Simulation summary

Within r2SCAN+rVV10, a single Ru adatom on Cu(100) with Pd in a quarter of its top layer (remark: the added element's arrangement is assumed) is found to have a distance to the nearest Cu atom (at its lowest site) of 2.43 Å, a height above the clean surface's outermost atom (at its lowest site) of 1.59 Å, a Bader charge (at its lowest site) of 0.09 e and a magnitude of its Hirshfeld spin moment (at its lowest site) of 2.50 μB.